Q: What does TASK give for ThPtAl(101̄0) surface (P6̄2m, hexagonal) (film 6.2 angstroms in thickness)?
A: The theoretical band gap is 0.0 eV.